UAu2Al in #62; DFT (PBE); density 13.29 g/cm3; energy relative to competing phases 72 meV atom⁻¹; E_coh 4.22 eV atom⁻¹; density of states at the Fermi level 1.57 per eV per atom
cerussite (PbCO3) in Pnma; r2SCAN+rVV10; density 6.73 g/cm3; energy relative to competing phases -84 meV atom⁻¹; E_coh 5.40 eV atom⁻¹ [experiment: density = 6.6 g/cm³ (cerussite, 298 K), cohesive energy = 2358.3 kJ/mol, or 4.8884 eV per atom (298 K)]
shcherbinaite (vanadium pentoxide); DFT (r2SCAN); density 3.39 g/cm3; energy relative to competing phases 9 meV atom⁻¹; E_coh 5.83 eV atom⁻¹ [experiment: density = 3.357 g/cm³ (rhombic, 291 K), cohesive energy = 3802 kJ/mol (orthorhombic, atomization energy at 0 K)]
NiPd3Pt2Si3 in #38; DFT (PBE); density 11.14 g/cm3; E_coh 5.21 eV atom⁻¹; density of states at the Fermi level 0.21 per eV per atom